DFT results

Crystal, Case, Theory, Remark, Result
a-In-Zn-O (cation ratio In:Zn = 1:1), "O atom (bonded to 3 In and 1 Zn; 2.00 Å from the defect) at an O vacancy (charge +2; the missing O was bonded to 3 In and 1 Zn; nearest metals Zn at 1.8 Å, In at 2.5 Å, In at 2.7 Å, In at 2.7 Å and Zn at 3.0 Å)", DFT (r2SCAN), such values missed their lab check; a learned potential made the glass; includes a lasting rearrangement of the glass, ¹⁷O NMR quadrupolar coupling parameter C_Q -2.90 MHz; asymmetry parameter η of the electric field gradient tensor 0.31
a-Ga-Zn-O (cation ratio Ga:Zn = 1:2), "O atom (bonded to 4 Zn; to 5 Zn without the defect; 2.89 Å from the defect) at an O vacancy (charge +2; the missing O was bonded to 1 Ga and 3 Zn; nearest metals Ga at 2.1 Å, Zn at 2.4 Å, Zn at 2.4 Å, Zn at 2.6 Å and Zn at 3.3 Å)", DFT (r2SCAN), such values missed their lab check; a learned potential made the glass; includes a lasting rearrangement of the glass, ¹⁷O NMR quadrupolar coupling parameter C_Q 2.38 MHz; asymmetry parameter η of the electric field gradient tensor 0.72
amorphous In-Ga oxide (In:Ga = 2:1), "O atom (bonded to 1 In and 2 Ga; 2.75 Å from the defect) at an O vacancy holding one H (charge +1; as H on metal; the missing O was bonded to 1 In and 2 Ga; nearest metals Ga at 1.8 Å, Ga at 2.0 Å, In at 2.6 Å, In at 3.3 Å and In at 3.3 Å)", HSE06 on r2SCAN geometries, such values missed their lab check; a learned potential made the glass, ¹⁷O NMR quadrupolar coupling parameter C_Q 5.62 MHz
"amorphous mixed oxide of indium, gallium and zinc in the atomic proportions 3:1:1", "O atom (bonded to 2 In, 1 Ga and 1 Zn; 3.78 Å from the defect) at an O vacancy with one H 2.8 Å away (charge -1; as H on metal; the missing O was bonded to 3 In; the metals nearest to the vacant site are In at 1.6 Å, In at 1.8 Å, In at 2.3 Å, In at 3.2 Å and Ga at 3.6 Å)", HSE06 on r2SCAN geometries, "such values missed their lab check; a learned potential made the glass; it may ionize in a larger cell; metals trap two of the electrons, and in HSE06 such forms are almost never as stable as charge +1", ¹⁷O NMR quadrupolar coupling parameter C_Q 1.90 MHz